Q: What does WC give for the (010) face of monoclinic Pt₂AuAg in C2/m (4.2 Å slab)?
A: The calculated band gap is 0.0 eV.